Computed values

monoclinic TiPtCu2 (space group P21/m); EAM (force field); shear modulus (Hill average): 33.57 GPa; Young's modulus (Hill average): 93.22 GPa; Poisson's ratio (Hill average): 0.389; longitudinal speed of sound in a polycrystal: 4.034 km/s; transverse speed of sound in a polycrystal: 1.722 km/s; elastic Debye temperature: 242.9 K
monoclinic TiMo3S4Se2Te2 (space group Cm); rVV10; volume: 21.5 Å³/atom
Hf3Zr2C2N3 (space group I4mm); PBEsol; lowest optical phonon at the zone centre (negative if imaginary): 93.51 cm⁻¹
Mo3FeAl2C2 (space group Cm); r2SCAN; density of states within about 0.4 eV of the Fermi level: 0.551 states/eV per atom
trigonal ordered In0.25Al0.75P0.5Sb0.5 (space group P3m1), (11-20) surface, 10.4-Å-thick slab; LDA; calculated smallest direct gap: 1.098 eV
monoclinic Ge5Si2 (space group Cm), neutral vacancy on the Si sublattice (site 1 of 4), 42-atom simulation cell, Ge-rich chemical potentials; HSE06 (remark: doubtful: it includes the strain energy of another functional's geometry); formation energy: 3.65 eV
monoclinic V2Mo2C3 (space group C2/m), (001) surface, 15.2-Å-thick slab; mBEEF (remark: doubtful: it includes the strain energy of another functional's geometry); surface energy: 2.25 J/m2
monoclinic In5GaN3PAs2 (space group Cm); r2SCAN; mean distance from In to its nearest neighbour: 2.242 Å; mean distance from Ga to its nearest neighbour: 1.948 Å
double perovskite La2MnNiO6 (space group P21/c), (010) surface, 10.8-Å-thick slab; PBEsol; electron affinity: 4.65 eV
Ti2NbRh3 (space group P4/mmm); PBEsol+DMFT; calculated band gap: 0.00 eV
orthorhombic ScIn3Bi2O4 (space group Amm2); PBEsol; formation energy: -1.29 eV/atom
Hg3Zn4S7 (space group I-4m2), Te substituting for S (site 2 of 4), 1 in 14; HSEsol+SOC; calculated widest gap near the Fermi level: 1.244 eV; calculated gap between filled and empty levels: 1.244 eV